Calculations on orthorhombic ordered In0.5Ga0.5Bi (space group Amm2) with MACE-MPA-0 (machine-learned potential) yield a Hill-averaged shear modulus GH of 12.19 GPa, a polycrystalline Young's modulus (Hill) of 32.69 GPa, a frequency of the highest optical mode at Γ in the computed cell of 159.9 cm-1, a ΔE vs. I-42d order of 5.420 meV/atom, a νH of 0.341 and a polycrystalline longitudinal sound velocity of 2.685 km/s.
With r2SCAN+rVV10, we obtain for tetragonal Cr1 N2 Nb1 W2 (space group P4mm) a density of states N(E) averaged over approximately EF ± 0.2 eV of 0.325 states/eV per atom.
With PBEsol, we obtain for monoclinic As3 Sb1 Te6 (space group P21/m) (+3.6% biaxial strain in (001), no Poisson relaxation) (remark: doubtful: it relaxed to a cell whose proportions differ from the given one's by over 8%) a hole effective mass mh* harmonically averaged over directions of 0.316 m_e, a strain-induced change in total energy of 16.86 meV/atom and a mean in-plane normal stress in the tension-positive convention of 2.292 GPa.
Calculations on NpPd2Si2 (space group I4/mmm) with MACE-MPA-0 (machine-learned potential) (remark: not the ground state) yield a mean atomic volume of 17.2 Å3/atom.